DFT results

According to r²SCAN, ScC (I$\bar{4}$2d) has a formation energy per atom of -0.48 eV per atom.
According to r2SCAN+rVV10, Ag$_2$TeS (Cmc2$_1$) has a magnetization M of 0.00 μB/atom.
Experiment gives WO3 (P21/c) a size of the birefringence of 0.42 (single crystal, 298 K, maximum birefringence, modified Chaulnes method) and a refractive index of 2.5 (single crystal, 298 K, mean of principal indices, modified Chaulnes method). According to r2SCAN+U, of the electrons alone, at long wavelengths, WO3 (Pbcn) has a linear birefringence of 0.270 and an optical refractive index of 2.283.
At the r²SCAN level, GaAl3Te6 (Pm) shows a formation energy per atom of -0.51 eV per atom.
According to Boltzmann equation in PET-MAD, on a structure that the potential relaxed and DFT didn't, V$_3$In$_2$Ag$_3$O$_{12}$ (Ia$\bar{3}$d) (temperature: 300) has an average lattice thermal conductivity at 300 K from the Boltzmann transport equation with a machine-learned potential of 1.19 W/mK, a κ$_L$ along the highest-κ$_L$ direction (BTE, MLIP, 300 K) of 1.19 W/mK, a lowest principal lattice thermal conductivity (LTC) at 300 K from a phonon BTE calculation with a machine learning potential (MLP) of 1.19 W/mK, a max-to-min anisotropy ratio of the phonon thermal conductivity at 300 K from BTE calculations with a machine-learned force field of 1.00, an orientation-averaged phonon thermal conductivity at 300 K excluding phonon-isotope scattering (BTE with MLIP force constants) of 1.19 W/mK and an average phonon linewidth as a percentage of frequency at 300 K from a BTE calculation with a machine learning potential (MLP) of 4.93 %.
At the r2SCAN+rVV10 level, the (120) facet of Sb$_3$AsO$_6$ (P2$_1$) shows a surface energy σ of 0.34 J m⁻².
At the Boltzmann equation in PET-MAD, on a structure that the potential relaxed and DFT didn't level, SbAsTe$_3$ (R3m) (temperature: 300) shows a κ-weighted median phonon MFP (MLIP, BTE, 300 K) of 14.4 nm.
At the r²SCAN level, PrB$_4$ (P4/mbm) shows a λ⟨ω²⟩ (r2SCAN) of 622 meV² and a logarithmic moment ω$_{log}$ of the Eliashberg spectral function at the r2SCAN level of 38.8 meV.
According to HSE06+D3, AgBTe$_2$ (I$\bar{4}$2d) has a volume per atom of 23.0 Å3/atom.
At the r²SCAN level, the (11-1) surface of Cd2Si2AsP3 (C2) shows a surface energy σ of 0.76 J m⁻².
At the r2SCAN+rVV10 level, NHF6 (#160) shows a formation energy per atom of -0.73 eV per atom.
According to r2SCAN with spin-orbit coupling, NiFe$_3$P$_{10}$S$_2$ (P$\bar{1}$) has an E$_{inv}$ (r2SCAN, negative for inverted bands) of 0.02 eV.
According to PBEsol, Sc$_3$B$_4$Se (R$\bar{3}$m) has a volume per atom of 11.9 Å3/atom.
At the r2SCAN+rVV10 level, GaHg$_2$Te$_3$I (Pmn2$_1$) shows a magnetization M of 0.00 μB/atom.
At the HSE06 level, LiSi$_3$As$_3$ (Pbam) shows a calculated energy gap of 1.78 eV.
According to r²SCAN, the (110) facet of GaTlGeSiO$_6$ (I4$_1$/a) has a surface energy σ of 0.96 J m⁻².
According to r²SCAN, YB$_2$C$_2$ (I4/mcm) has a ρ of 4.38 g cm⁻³, an E$_{compound}$ − E$_{competing}$ phases of 7 meV/atom, a crystal binding energy relative to isolated atoms of 6.86 eV per atom and a DOS at the Fermi level of 0.19 per eV per atom.
According to r2SCAN, with independent particles, Ta$_4$GeTe (P4/nmm) has a film extinction coefficient at 193 nm of 2.70, a refractive index n of the film at 193 nm of 1.76 and an absorber thickness for OD = 3 at λ = 193 nm of 39 nm.
At the Boltzmann equation in r2SCAN level, CeCmO$_4$ (P4/mmm) (temperature: 300) (remark: without scattering by spins) shows an average lattice thermal conductivity at 300 K (r2SCAN) of 11.5 W/mK, a lattice thermal conductivity along the least conductive direction at 300 K (BTE, r2SCAN) of 11.16 W/mK and a max/min LTC anisotropy at 300 K (DFT-r2SCAN + BTE) of 1.05.
According to r²SCAN, the (01$\bar{1}$5) facet of Ti$_2$AgLaO$_6$ (R32) has a surface energy σ of 0.94 J m⁻².
At the HSE06 level, ZrSrTeO$_6$ (P312) shows a formation energy per atom of -2.40 eV per atom.
At the PBEsol level, TaHf$_2$AlO$_8$ (I$\bar{4}$2m) shows a ρ of 9.29 g cm⁻³ and an E$_{compound}$ − E$_{competing}$ phases of 70 meV/atom.
According to r²SCAN, the (111) facet of rock-salt ScO has a surface energy σ of 1.14 J m⁻².
At the PBEsol, with HSE06's band energies level, Zn2AuAlSe4 (I-42m) (carriers: electrons) shows a mobility of electrons along the most favourable axis, calculated with full matrix elements of 800 cm²/Vs, a μ$_e$ ⊥ c (tetragonal, trigonal or hexagonal) of 730 cm²/Vs, an electron mobility along the c axis of a tetragonal, trigonal or hexagonal crystal of 800 cm²/Vs, a weighted electron mobility μ(m*$_{DOS}$/m$_e$)^(3/2) of 35 cm²/Vs, an electron momentum scattering time of 59 fs and an n-type Seebeck coefficient magnitude predicted by that model for 10¹⁸ carriers/cm³ of 220 μV K⁻¹.